Computed values

AlB<sub>4</sub>N<sub>5</sub> in I-4, tetragonal (uniaxially strained by +3% along [001], zero transverse strain) was studied in TASK, where its hole mass (harmonic mean over directions) equals 0.563 m_e. Within rVV10, fcc Ar in Fm-3m, cubic (external pressure of 2 GPa) (remark: doubtful) is found to have a hole mass (harmonic mean over directions) of 1.672 m_e. Rb2PdH6 in Fm-3m (+1% biaxial strain in the (001) plane) was studied in LDA+SOC (remark: doubtful), where its hole mass (harmonic mean over directions) equals 1.948 m_e. Within GLLB-SC, Hf<sub>2</sub>Zr<sub>2</sub>S<sub>5</sub>Se<sub>3</sub> in Pm, monoclinic (+4.5% [100]/[010] shear strain) is found to have a hole mass (harmonic mean over directions) of 0.340 m_e.